Simulation summary

OFR2 gives A15 Ti3Au (remark: doubtful: it includes the strain energy of another functional's geometry) an E_f of -0.4 eV per atom. PET-OMat-S (machine-learned potential) gives Ta2NbVN4 (space group Pmm2) an E_f of -1.2 eV per atom. AM05 predicts that Co2AgAl (space group P3m1) (remark: doubtful: it includes the strain energy of another functional's geometry) has an E_f of 0.1 eV per atom. LDA predicts that TiNbAl6 (space group P4/mmm) has an E_f of -0.4 eV per atom.